DFT results

| crystal | system | method | remark | infrared intensity (per cell, summed over both in-plane directions) [km/mol] |
|---|---|---|---|---|
| (101)-oriented alpha-cristobalite SiO2 with 4.9 Q3 Si-OH surface sites per nm² | band of the bend of OH bonded to Ga (2 modes per cell) at the reacting site before the step Ga-O-H* + HfCl4 → Ga-O-HfCl3* + HCl (earlier: GaMe3 binds at O-H and loses Me as CH4, then H2O replaces the grafted group's Me with OH, releasing CH4 (twice)), cell area 1.6 nm² | GGA-PBEsol | not checked against measurements; another conformer than in r2SCAN+rVV10; rough, from few k-points | 300 |